Computed values

Q: What does r2SCAN+rVV10 with HSE06 band edges give for Cu(110) [Fm-3m] on CdS(110) [F-43m] (remark: this method failed a lab check: a barrier's change between two metals on one substrate)?
A: The Schottky barrier to the conduction band is 0.286 eV and the Schottky barrier to the valence band is 1.82 eV.
Measurements on Cu on CdS find a Schottky barrier for electrons of 0.5 eV (300 K, n-type, highest reported value).

Task: estimate the r2SCAN+rVV10 result for Fm-3m Ir(110) on Pm-3m ThTe(110).
Answer: work of interfacial separation 4.79 J/m², closest atomic contact across the interface 2.65 Å and contact potential difference Φ(Ir) − Φ(ThTe) 2.40 eV

Q: What does r2SCAN+rVV10 give for TiAl₃(112) [I4/mmm] on Ta₂N(10-10) [P-31m]?
A: The work of interfacial separation is 3.92 J/m², the closest atomic contact across the interface is 2.10 Å and the contact potential difference Φ(TiAl₃) − Φ(Ta₂N) is 0.0193 eV.

Q: What does r2SCAN+rVV10 give for Mo(110) on polar orthorhombic hafnia-type ZrO₂(110) (remark: this method failed a lab check: a work of adhesion's change between two substrates)?
A: The work of separation (WoS) is 1.94 J/m², the W_adh (upper limit 2 × metal surface energy) is 1.94 J/m² and the contact angle θ is 115 deg.